Simulation summary

isolated slab with 4 metal-atom layers built from bulk ferroelectric Pca21 HfO₂ in the (001) orientation, polar axis [001], coverage of 2 H₂O per 26 Å² on each face, with 1 H⁺ per 26 Å² shifted from the positive face to the negative face
functional: HSE06 on r2SCAN+rVV10 geometries
remark: not checked against measurements
surface formation energy (mean of both faces, relative to the crystal and free H2O at 0 K): -0.10 J/m2
ΔE vs. bulk m-phase (P21/c) and free H₂O at 0 K: 30.4 meV per cation
ΔE_bulk of the parent phase relative to the m-phase (P21/c): 72.4 meV per cation